Simulation summary

| Formula | Symmetry | Case | Functional | Remark | Result |
|---|---|---|---|---|---|
| SnInPd | P3m1, #156 | - | PET-OMat-S (machine-learned potential) | - | heat of formation -0.29 eV atom⁻¹ |
| Al2Ga2La3Cl | Cm, #8 | +1.6% [010] uniaxial strain, lateral dimensions fixed | DFT (PBEsol) | - | density of electronic states g(E) within roughly 0.4 eV on either side of the Fermi level 0.437 states/eV per atom; energy difference ΔE with respect to the unstrained lattice 2.136 meV per atom; uniaxial stress (tension positive) 1.938 GPa |
| BiSbSe3 | - | sheet | HSE06 hybrid DFT | doubtful | electron affinity 4.77 eV |
| chalcopyrite SnCdSb2 | - | - | r2SCAN meta-GGA | - | volume 34.8 A^3/atom |
| Be2CaAs2 | P-3m1, #164 | - | PET-OMAD-S+D3(BJ) (machine-learned potential) | without LO-TO splitting | highest optical phonon frequency at Γ 485 1/cm |
| AuInS3 | C2/c, #15 | - | DFT (PBE) | - | heat of formation -0.22 eV atom⁻¹ |
| orthorhombic GeS | Pnma | - | LDA (VWN) | doubtful: it includes the strain energy of another functional's geometry | energy difference ΔE vs. the rock salt (B1) structure -18.15 meV per atom |
| Zn2HgBeTe4 | C2, #5 | under biaxial strain of +2.4% in the (001) plane | PBE+D3(BJ) | - | mh* (harmonic average over directions) 0.181 m₀; energy difference ΔE with respect to the unstrained lattice 9.351 meV per atom; mean in-plane stress σ∥ (positive = tensile) 1.902 GPa |